Calculated properties

1. wurtzite Zn0.67Mg0.33O:Si with 2.08% cation-site substitution and 2.08% of cation sites vacant for charge compensation, stress-free, one quasi-random Zn30Mg16SiO48 cell, single domain: LDA (remark: not checked against measurements) stiffness coefficient C11 194 GPa, stiffness coefficient C12 113 GPa, stiffness coefficient C13 104 GPa, stiffness coefficient C33 189 GPa, stiffness coefficient C44 40 GPa
2. Pca2₁ HfO2 with 12.5% Y on cation sites, compensated by vacancies on 3.12% of O sites, (001) film at +2% biaxial strain, one quasi-random Hf28Y4O62 cell, single domain, axis 1 the long one and 3 along the polarization as counted from fluorite: r²SCAN+rVV10 (remark: not checked against measurements) stiffness coefficient C11 235 GPa, stiffness coefficient C22 340 GPa, stiffness coefficient C33 346 GPa, stiffness coefficient C23 104 GPa, stiffness coefficient C13 73 GPa, stiffness coefficient C12 68 GPa
3. Pca2₁ Hf0.5Zr0.5O2 with 6.25% Ag on cation sites, compensated by vacancies on 4.69% of O sites, stress-free, one quasi-random Hf15Zr15Ag2O61 cell, single domain, axis 1 the long one and 3 along the polarization as counted from fluorite: HSE06 (remark: not checked against measurements) stiffness coefficient C11 266 GPa, stiffness coefficient C22 370 GPa, stiffness coefficient C33 385 GPa, stiffness coefficient C23 130 GPa, stiffness coefficient C13 100 GPa, stiffness coefficient C12 129 GPa
4. Mg-doped wurtzite ZnS with Mg on 25% of cation sites, stress-free, one quasi-random Zn36Mg12S48 cell, single domain: HSE06 (remark: not checked against measurements) stiffness coefficient C11 112 GPa, stiffness coefficient C12 54 GPa, stiffness coefficient C13 44 GPa, stiffness coefficient C33 126 GPa, stiffness coefficient C44 26 GPa
5. polar orthorhombic (Pca21) ZrO2 with Sr on 6.25% of the cation sites and Nb on 12.5% of the cation sites, stress-free, one quasi-random Zr26Nb4Sr2O64 cell, single domain, axis 1 the long one and 3 along the polarization as counted from fluorite: r2SCAN (remark: not checked against measurements) stiffness coefficient C11 264 GPa, stiffness coefficient C22 345 GPa, stiffness coefficient C33 363 GPa, stiffness coefficient C23 120 GPa, stiffness coefficient C13 81 GPa, stiffness coefficient C12 99 GPa
6. Li and Zr co-doped wurtzite GaN (8.33% and 16.7% of cation sites, respectively), stress-free, one quasi-random Ga36Zr8Li4N48 cell, single domain: r²SCAN+rVV10 (remark: not checked against measurements) stiffness coefficient C11 280 GPa, stiffness coefficient C12 126 GPa, stiffness coefficient C13 105 GPa, stiffness coefficient C33 248 GPa, stiffness coefficient C44 75 GPa
7. polar orthorhombic (Pca21) HfO2 with Al on 9.38% of the cation sites and V on 9.38% of the cation sites, stress-free, one quasi-random Hf26Al3V3O64 cell, single domain, axis 1 the long one and 3 along the polarization as counted from fluorite: LDA (remark: not checked against measurements) stiffness coefficient C11 324 GPa, stiffness coefficient C22 368 GPa, stiffness coefficient C33 371 GPa, stiffness coefficient C23 130 GPa, stiffness coefficient C13 104 GPa, stiffness coefficient C12 138 GPa
8. Mg/Ta co-substituted Pca2₁ HfO2 (Mg on 3.12% of cation sites, Ta on 6.25% of cation sites), stress-free, one quasi-random Hf29Ta2MgO64 cell, single domain, axis 1 the long one and 3 along the polarization as counted from fluorite: r²SCAN+rVV10 (remark: not checked against measurements) stiffness coefficient C11 397 GPa, stiffness coefficient C22 412 GPa, stiffness coefficient C33 401 GPa, stiffness coefficient C23 131 GPa, stiffness coefficient C13 113 GPa, stiffness coefficient C12 151 GPa
9. wurtzite ZnS with Mg on 50% of the cation sites, stress-free, one quasi-random Zn24Mg24S48 cell, single domain: r2SCAN (remark: not checked against measurements) stiffness coefficient C11 105 GPa, stiffness coefficient C12 54 GPa, stiffness coefficient C13 45 GPa, stiffness coefficient C33 115 GPa, stiffness coefficient C44 23 GPa
10. polar orthorhombic (Pca21) Hf0.5Zr0.5O2 with Ga on 3.12% of the cation sites and F on 1.56% of the anion sites, stress-free, one quasi-random Zr16Hf15GaO63F cell, single domain, axis 1 the long one and 3 along the polarization as counted from fluorite: PBEsol (remark: not checked against measurements) stiffness coefficient C11 358 GPa, stiffness coefficient C22 378 GPa, stiffness coefficient C33 375 GPa, stiffness coefficient C23 126 GPa, stiffness coefficient C13 108 GPa, stiffness coefficient C12 138 GPa
11. Mg/W co-substituted Pca2₁ Hf0.5Zr0.5O2 (Mg on 6.25% of cation sites, W on 6.25% of cation sites), stress-free, one quasi-random Hf14Zr14Mg2W2O64 cell, single domain, axis 1 the long one and 3 along the polarization as counted from fluorite: r²SCAN+rVV10 (remark: not checked against measurements) stiffness coefficient C11 346 GPa, stiffness coefficient C22 380 GPa, stiffness coefficient C33 373 GPa, stiffness coefficient C23 122 GPa, stiffness coefficient C13 96 GPa, stiffness coefficient C12 132 GPa
12. wurtzite GaN with Ca on 16.7% of the cation sites and Zr on 16.7% of the cation sites, (0001) film at +2% biaxial strain, one quasi-random Ga32Ca8Zr8N48 cell, single domain: LDA (remark: not checked against measurements) stiffness coefficient C11 233 GPa, stiffness coefficient C12 118 GPa, stiffness coefficient C13 107 GPa, stiffness coefficient C33 182 GPa, stiffness coefficient C44 72 GPa
13. Ge/Ce co-substituted Pca2₁ ZrO2 (Ge on 3.12% of cation sites, Ce on 3.12% of cation sites), stress-free, one quasi-random Zr30GeCeO64 cell, single domain, axis 1 the long one and 3 along the polarization as counted from fluorite: r2SCAN (remark: not checked against measurements) stiffness coefficient C11 317 GPa, stiffness coefficient C22 376 GPa, stiffness coefficient C33 377 GPa, stiffness coefficient C23 129 GPa, stiffness coefficient C13 97 GPa, stiffness coefficient C12 123 GPa
14. polar orthorhombic (Pca21) ZrO2 with Y on 3.12% of the cation sites and H on 1.56% of the anion sites, stress-free, one quasi-random Zr31YO63H cell, single domain, axis 1 the long one and 3 along the polarization as counted from fluorite: r2SCAN (remark: not checked against measurements) stiffness coefficient C11 349 GPa, stiffness coefficient C22 382 GPa, stiffness coefficient C33 376 GPa, stiffness coefficient C23 126 GPa, stiffness coefficient C13 102 GPa, stiffness coefficient C12 135 GPa
15. Ca and Si co-doped wurtzite GaN (16.7% and 16.7% of cation sites, respectively), (0001) film at 0% biaxial strain, one quasi-random Ga32Ca8Si8N48 cell, single domain: r2SCAN (remark: not checked against measurements) stiffness coefficient C11 279 GPa, stiffness coefficient C12 120 GPa, stiffness coefficient C13 96 GPa, stiffness coefficient C33 282 GPa, stiffness coefficient C44 77 GPa
16. La,Y-codoped polar orthorhombic (Pca2_1) HfO2 with La on 3.12% and Y on 3.12% of the cation sites and compensating vacancies on 1.56% of the O sites, stress-free, one quasi-random Hf30LaYO63 cell, single domain, axis 1 the long one and 3 along the polarization as counted from fluorite: PBEsol (remark: not checked against measurements) stiffness coefficient C11 369 GPa, stiffness coefficient C22 367 GPa, stiffness coefficient C33 366 GPa, stiffness coefficient C23 121 GPa, stiffness coefficient C13 114 GPa, stiffness coefficient C12 144 GPa